First-principles data

Task: estimate the r²SCAN+rVV10 result for substitutional Sc_Ti at the 180° domain boundary on (100) in tetragonal BaTiO3 (epitaxially strained to SrTiO3 (a and b fixed), charge state q = -1, defect at fractional coordinates (0.5, 0.5, 0.5) of the non-polar parent cell, one defect per 65 Å² of wall).
Answer: shortest scandium bond at the most stable domain-wall position 2.03 Å, Bader charge of Sc at its most stable site at the domain wall 2.07 e, shortest Sc bond length in the preferred domain 2.03 Å and Bader partial charge of the scandium atom in its preferred domain 2.07 e

Q: What does CCSD(T)//ωB97X-D3(BJ) give for the gas-phase dissociative ionization e⁻ + Ru(allyl)I(CO) → Ru(allyl)I + CO⁺ + 2 e⁻ (remark: not checked against measurements; some of this molecule's thresholds have a large triples correction)?
A: The thermochemical threshold E_th(0 K) is 16.13 eV.

Task: estimate the LAK on r²SCAN geometries result for an O atom (bonded to 2 Ga and 1 Zn; 3.66 Å from the defect) at interstitial H (charge +1; as a hydroxyl; nearest metals Zn at 2.3 Å, Ga at 2.4 Å, Zn at 2.5 Å, Ga at 2.7 Å and Ga at 3.2 Å) in Ga-Zn-O in the amorphous phase (Ga:Zn at. ratio 2:1) (remark: such values missed their lab check; a learned potential made the glass; includes a lasting rearrangement of the glass).
Answer: ¹⁷O NMR quadrupolar coupling parameter C_Q 4.40 MHz

Q: What does HSE06 give for a vanadium substitutional on Hf in monoclinic hafnia (charge 0, spin 1/2, about C1 symmetry, nucleus: O with 1 V at 1.84 Å and 2 Hf at 2.14 to 2.18 Å, 1.84 Å from the atom with the most spin)?
A: The ¹⁷O principal hyperfine coupling constant (smallest in magnitude) is -4.95 MHz, the intermediate-magnitude principal value of the ¹⁷O hyperfine tensor is 9.32 MHz, the ¹⁷O A-tensor eigenvalue of largest magnitude is 18.1 MHz and the core spin-polarisation contribution to A_iso(¹⁷O) is -3.34 MHz.

Task: estimate the RPBE//rev-vdW-DF2 result for the reaction Ru(cymene)(tmm)* → Ru(CH2C(CH)CH2)(cymene)* + H* on Ru(0001) precovered with 5.0 O per nm² (1.59 nm² cell, cymene: p-cymene, tmm: trimethylenemethane) (remark: the barrier may be too low, as DFT didn't follow the whole path; the reactant is unbound in this method, so this means little).
Answer: activation barrier relative to the adsorbed reactant 0.65 eV

Q: What does r2SCAN give for an In atom (bonded to 5 O; to 6 O without the defect; 4.00 Å from the defect) at an O vacancy (charge +2; the missing O was bonded to 1 Ga and 2 Zn; nearest metals Zn at 2.4 Å, Zn at 2.5 Å, Ga at 3.0 Å, Zn at 3.1 Å and Ga at 3.3 Å) in amorphous multicomponent oxide with In, Ga and Zn cations in a mole ratio of 1:1:2 (remark: such values missed their lab check, which had only other elements; a learned potential made the glass)?
A: The C_Q(¹¹⁵In) is 174 MHz and the η (EFG) is 0.52.

Task: estimate the r2SCAN result for an O atom (bonded to 2 In and 2 Zn; 3.03 Å from the defect) at an O vacancy (charge +2; the missing O was bonded to 3 In; nearest metals In at 2.1 Å, In at 2.5 Å, In at 2.8 Å, Zn at 3.0 Å and Zn at 3.3 Å) in In-Zn-O in the amorphous phase (In:Zn at. ratio 2:1) (remark: such values missed their lab check; a learned potential made the glass; includes a lasting rearrangement of the glass).
Answer: ¹⁷O NMR quadrupolar coupling parameter C_Q 3.44 MHz and η (EFG) 0.80

Task: estimate the HSE06 result for tetragonal (P42/nmc) HfO2 with Al on 6.25% of the cation sites, Gd on 6.25% of the cation sites and compensating vacancies on 3.12% of the O sites (stress-free, one quasi-random Hf28Al2Gd2O62 cell) (remark: not checked against measurements; the tetragonal cell is distorted, and is tetragonal only on average).
Answer: tr(ε_∞)/3 4.28

Q: What does r2SCAN give for ZnO (zinc(II) oxide) (space group No. 186) (wurtzite phase, under uniaxial compressive stress in the [2-1-10] direction)?
A: The ε_trans (⊥ load, ⊥ [0001]) at ε_axial = −0.8% is 0.4 %, the ε_trans (⊥ load, ⊥ [0001]) at ε_axial = −2% is 0.9 %, the ε_trans (⊥ load, ⊥ [0001]) at ε_axial = −4% is 1.8 %, the ε_trans (⊥ load, ⊥ [0001]) at ε_axial = −6% is 2.6 %, the ε_trans (⊥ load, ⊥ [0001]) at ε_axial = −8% is 3.4 % and the ε_trans (⊥ load, ⊥ [0001]) at ε_axial = −10% is 4.2 %.

Q: What does rev-vdW-DF2//r²SCAN+rVV10 give for CoCp(CO)2 adsorbed on α-cristobalite SiO2(101) with 4.9 F per nm² (molecularly adsorbed at 0.61 per nm²) (remark: not checked against measurements)?
A: The energy of adsorption, negative when adsorption is favorable is -0.48 eV.

Q: What does r2SCAN give for a Ga atom (bonded to 4 O; 3.96 Å from the defect) at an O vacancy (charge 0; the missing O was bonded to 3 Ga; nearest metals Ga at 1.9 Å, Ga at 2.2 Å, Ga at 2.4 Å, Ga at 2.6 Å and Ga at 3.9 Å) in In-Ga-O in the amorphous phase (In:Ga at. ratio 1:5) (remark: such values missed their lab check; a learned potential made the glass)?
A: The ⁷¹Ga quadrupole coupling C_Q (eQV_zz/h) is 32.4 MHz and the η (EFG) is 0.13.

Task: estimate the PW6B95-D3(BJ)//ωB97X-D3(BJ) result for the gas-phase reaction WOF3I + HI → WOF2I2 + HF (remark: the same calculation in ωB97M-V missed its lab check on activation energies).
Answer: ΔH‡ (298 K, singlet path, vs. separated reactants) 47.2 kJ mol⁻¹

Task: estimate the optB88-vdW on rev-vdW-DF2 geometries result for an ordered monolayer of the thiol C10H5F17S (R-SH → RS* + ½ H2, R = 1H,1H,2H,2H-perfluorodecyl) on pristine Ni(111) (coverage 3.21 molecules nm⁻², 1 per surface cell) (remark: not checked against measurements).
Answer: reaction energy per molecule relative to the uncoated surface and gas-phase molecules (negative = favorable) -2.91 eV

Task: estimate the DLPNO-CCSD(T)/CBS//B3LYP-D4 plus ωB97M-V/SMD solvation result for the reaction Si(OH)(CH3)2(OSi(OH)3) + H2O2 = Si(OH)(CH3)2(OOH) + Si(OH)4 (aqueous, as written) (purely implicit solvation in pure water, undissociated molecules at 1 M) (remark: checked against only a few measurements).
Answer: change in Gibbs energy on reaction at 25 °C 19.7 kJ mol⁻¹

Task: estimate the harmonic transition-state theory on RPBE//rev-vdW-DF2 result for the reaction Al(CH3CH(CH2)CH3)3* → Al(CH3CH(CH2)CH3)2* + CH3CH(CH2)CH3* on Al/Ni-terminated NiAl(110) precovered with 3.0 (EtCp) per nm² (1.64 nm² cell) (remark: only an estimate, as no saddle converged; may be too fast, as any rise to the separated fragments isn't counted; the reactant is unbound in this method, so this means little).
Answer: base-10 logarithm of the forward reaction rate constant in s⁻¹ at 200 °C -27.4, base-10 logarithm of the forward reaction rate constant in s⁻¹ at 300 °C -20.7 and base-10 logarithm of the forward reaction rate constant in s⁻¹ at 400 °C -16.0

Task: estimate the PBEsol on rescaled r²SCAN geometries result for an isolated 1.75 nm thick (100) slab of CoSi (cobalt monosilicide) (space group No. 198) (32 atomic layers thick, Co/Si termination on both sides, each cut 0.87 Å above the adjacent Co/Si layer, ordered H adsorption on the top side at a coverage of 5.2 atoms/nm²) (remark: functionals differ widely on its moments).
Answer: density of states at the Fermi energy per conductor atom 0.477 states/(eV atom)